{"compound": "amorphous SiO2 surface with an OH density of 4.1 nm⁻²", "system": "reaction O-H* + Hf(OiPr)4 → O-Hf(OiPr)3* + iPrOH (Hf(OiPr)4 = tetraisopropoxohafnium) at a full inhibitor layer of acetic acid (bound by AcOH + OH* → C2H3O2* + H2O; 3.4 per nm²), less one molecule per cell,, supercell area 1.45 nm², p_gas = 10 Pa", "method": "transition-state theory on r²SCAN+rVV10", "remark": "not checked against measurements; an unconfirmed saddle; one patch of a glass that a learned potential made; the slab has a lower form; with estimated vibrations", "Arrhenius activation energy at 250 °C, relative to the adsorbed state [eV]": 0.70, "log10 of the first-order pre-exponential factor for reaction of the adsorbed species in s⁻¹ at 250 °C": 13.1, "log10 of the forward rate constant from the adsorbed state (s⁻¹) at 250 °C": 6.4, "log10 of the back-reaction rate constant in s⁻¹ at 250 °C": 6.2, "log10 of the reaction probability at 250 °C": 0.0}
{"compound": "Ru (0001), bare", "system": "reaction Hf(OtBu)4 → C16H35HfO4* + H* (by C-H scission; Hf(OtBu)4 = tetrakis(tert-butoxo)hafnium) at a full inhibitor layer of bis(dimethylamino)dimethylsilane (bound by SiMe2(NMe2)2 → SiC6H17N2* + ½ H2; 1.9 per nm²), supercell area 1.57 nm², p_gas = 10 Pa", "method": "transition-state theory on r²SCAN+rVV10", "remark": "not checked against measurements; the inhibitors move aside, over an unknown barrier; with estimated vibrations", "Arrhenius activation energy at 250 °C, relative to the adsorbed state [eV]": 1.79, "log10 of the first-order pre-exponential factor for reaction of the adsorbed species in s⁻¹ at 250 °C": 11.4, "log10 of the forward rate constant from the adsorbed state (s⁻¹) at 250 °C": -5.9, "log10 of the back-reaction rate constant in s⁻¹ at 250 °C": 0.2, "log10 of the reaction probability at 250 °C": -18.8}
{"compound": "amorphous Si3N4 with surface densities of 4.3 NH2 and 4.3 NH per nm²", "system": "reaction N-H* + Hf(OiPr)4 → N-Hf(OiPr)3* + iPrOH (Hf(OiPr)4 = tetraisopropoxohafnium) at a full inhibitor layer of acetylacetone (enol) (bound by Hacac + NH2* → C5H7O2* + NH3; 3.4 per nm²), less one molecule per cell,, supercell area 1.16 nm², p_gas = 10 Pa", "method": "transition-state theory on ωB97M-V//r²SCAN+rVV10", "remark": "not checked against measurements; crowded by its periodic images; from a constrained structure, not a true saddle; its edge-sharing tetrahedra may be unusually reactive; one patch of a glass that a learned potential made; the slab has a lower form; with estimated vibrations", "Arrhenius activation energy at 250 °C, relative to the adsorbed state [eV]": 2.48, "log10 of the forward rate constant from the adsorbed state (s⁻¹) at 250 °C": -10.8}
{"compound": "0.50 ML O/W(110) in the (2×1) phase (3-fold hollow sites)", "system": "reaction Hf(NEtMe)4 → Hf(NEtMe)3* + NEtMe* (Hf(NEtMe)4 = tetrakis(ethylmethylamido)hafnium), supercell area 1.13 nm², p_gas = 10 Pa", "method": "transition-state theory on rev-vdW-DF2//r²SCAN+rVV10", "remark": "this method missed its lab check on sticking probabilities; crowded by its periodic images", "Arrhenius activation energy at 250 °C, relative to the adsorbed state [eV]": 0.08, "log10 of the forward rate constant from the adsorbed state (s⁻¹) at 250 °C": 12.0, "log10 of the back-reaction rate constant in s⁻¹ at 250 °C": 3.9, "log10 of the gross forward rate per site in s⁻¹ at 250 °C, not corrected for the reverse reaction": 4.1}
{"compound": "amorphous HfO2 surface with an OH density of 6.7 nm⁻²", "system": "reaction O-H* + SiPh(OMe)3 → O-SiPh(OMe)2* + MeOH (SiPh(OMe)3 = trimethoxy(phenyl)silane), supercell area 1.19 nm², p_gas = 10 Pa", "method": "transition-state theory on r²SCAN+rVV10", "remark": "this method missed its lab check on sticking probabilities; includes a surface proton's move; one patch of a glass that a learned potential made; the saddle covers only part of the step", "Arrhenius activation energy at 250 °C, relative to the adsorbed state [eV]": 0.70, "log10 of the first-order pre-exponential factor for reaction of the adsorbed species in s⁻¹ at 250 °C": 13.1, "log10 of the forward rate constant from the adsorbed state (s⁻¹) at 250 °C": 6.4}
{"compound": "amorphous Al2O3 surface with an OH density of 7.2 nm⁻²", "system": "reaction O-H* + SiMe2(nOct)(NMe2) → O-SiMe2(nOct)* + HNMe2 (SiMe2(nOct)(NMe2) = (dimethylamino)dimethyl(octyl)silane), supercell area 2.22 nm², p_gas = 10 Pa", "method": "transition-state theory on ωB97M-V//r²SCAN+rVV10", "remark": "r2SCAN+rVV10 missed its lab check on sticking probabilities; a lower path may exist; crowded by its periodic images; one patch of a glass that a learned potential made; the slab has a lower form", "Arrhenius activation energy at 250 °C, relative to the adsorbed state [eV]": 1.34, "log10 of the forward rate constant from the adsorbed state (s⁻¹) at 250 °C": 0.1}
{"compound": "Cu (100), bare", "system": "reaction BuSH → SBu* + H* (by S-H scission; BuSH = butanethiol), supercell area 1.01 nm², p_gas = 10 Pa", "method": "transition-state theory on r²SCAN+rVV10", "remark": "this method missed its lab check on sticking probabilities", "Arrhenius activation energy at 250 °C, relative to the adsorbed state [eV]": 0.22, "log10 of the first-order pre-exponential factor for reaction of the adsorbed species in s⁻¹ at 250 °C": 13.1, "log10 of the forward rate constant from the adsorbed state (s⁻¹) at 250 °C": 11.0, "log10 of the back-reaction rate constant in s⁻¹ at 250 °C": -1.2, "log10 of the reaction probability at 250 °C": 0.0}